| Crystal | Symmetry | Method | Result | measured |
|---|---|---|---|---|
| rhombohedral InNa2S4Sc | #166 | r²SCAN | mass per unit volume 3.38 g/cc; E_hull (compound itself excluded from the hull) 1 meV atom⁻¹; E_coh 4.11 eV per atom | - |
| tetragonal Cu2Er2In | #127 | r²SCAN | mass per unit volume 9.47 g/cc; E_hull (compound itself excluded from the hull) -39 meV atom⁻¹; N(EF) 0.76 per eV per atom | - |
| monoclinic Al2Mo2Nb2ReV | #5 | r²SCAN | mass per unit volume 9.01 g/cc; E_hull (compound itself excluded from the hull) 52 meV atom⁻¹; E_coh 5.74 eV per atom; N(EF) 0.52 per eV per atom | - |
| cubic HgInNi2 | #225 | GGA-PBEsol | mass per unit volume 12.15 g/cc; E_hull (compound itself excluded from the hull) 98 meV atom⁻¹; N(EF) 0.53 per eV per atom | - |
| cubic S2Si | #217 | r²SCAN | mass per unit volume 1.86 g/cc; E_hull (compound itself excluded from the hull) 38 meV atom⁻¹; E_coh 4.25 eV per atom | S2Si (Ibam): cohesive energy = 4.21 eV per atom (heats of formation); S2Si (orthorhombic, Ibam): density = 2.02 g/cm³ |
| Li4Cu2Te3 | P-3m1 | r2SCAN+D4 | mass per unit volume 4.81 g/cc | - |
| tetragonal CrMnO6V | #113 | r2SCAN+U | mass per unit volume 4.89 g/cc; E_hull (compound itself excluded from the hull) 40 meV atom⁻¹ | - |
| tetragonal Be2LiPt2 | #139 | r²SCAN | mass per unit volume 9.94 g/cc; E_hull (compound itself excluded from the hull) 246 meV atom⁻¹; E_coh 4.62 eV per atom; N(EF) 0.26 per eV per atom | - |
| tetragonal Ga2SnTe4 | #97 | r2SCAN+rVV10 | mass per unit volume 5.92 g/cc; E_hull (compound itself excluded from the hull) 61 meV atom⁻¹; E_coh 3.09 eV per atom | - |
| tetragonal ordered In1.25Ga0.75Te5 | #82 | r2SCAN+rVV10 | mass per unit volume 5.94 g/cc; E_hull (compound itself excluded from the hull) 5 meV atom⁻¹; E_coh 2.88 eV per atom | - |
| triclinic Al4Li4Nb4O25Ti2W | #1 | r²SCAN | mass per unit volume 4.32 g/cc; E_hull (compound itself excluded from the hull) 125 meV atom⁻¹; E_coh 6.21 eV per atom | - |
| rock-salt LaTe | - | r²SCAN | mass per unit volume 6.46 g/cc; E_hull (compound itself excluded from the hull) -105 meV atom⁻¹; E_coh 4.94 eV per atom; N(EF) 0.71 per eV per atom | density = 6.68 g/cm³ (cubic, theoretical density) |
| CrZrV2O6 | R3 | r²SCAN | mass per unit volume 5.29 g/cc; E_coh 6.37 eV per atom | - |
| cubic F2Mn | #205 | r²SCAN | mass per unit volume 4.32 g/cc; E_hull (compound itself excluded from the hull) 11 meV atom⁻¹; E_coh 4.54 eV per atom | F2Mn (P42/mnm): density = 3.98 g/cm³ (given as specific gravity), cohesive energy = 294 kcal/mol (total bonding energy per mole of formula units) |
| tetragonal GaInMg2N4Sr | #84 | r²SCAN | mass per unit volume 5.04 g/cc; E_hull (compound itself excluded from the hull) 24 meV atom⁻¹; E_coh 3.98 eV per atom | - |
| rhombohedral Sc2Se3 | #166 | r²SCAN | mass per unit volume 4.34 g/cc; E_hull (compound itself excluded from the hull) 66 meV atom⁻¹; E_coh 5.03 eV per atom | Sc2Se3 (Fddd): cohesive energy = 4.91 eV per atom (heats of formation); Sc2Se3 (Sc2S3 type, orthorhombic, Fddd): density = 4.55 g/cm³ (298 K) |